Calculated properties

KInC2O6 [R-3] was studied in r2SCAN+D3(BJ)-ATM, where its calculated band gap Eg equals 4.20 eV.
Within GW (G0W0 from HSE06), Pb2GeSe2Te [P3m1] is found to have a calculated minimum direct energy gap of 1.065 eV.